Simulation summary

At the DFT-HSE06 level, ilmenite-type TiSnO3 (R-3) shows an assured HSE06 hole DOS effective mass of 0.48 m0.

According to DFT-HSE06, germanane (germanium monohydride) (P-3m1) has an assured HSE06 hole DOS effective mass of 0.51 m0, a minimum effective mass of holes over directions in the layer plane at the HSE06 level of 0.17 m0 and an in-plane hole effective mass anisotropy m*_max/m*_min (HSE06) of 1.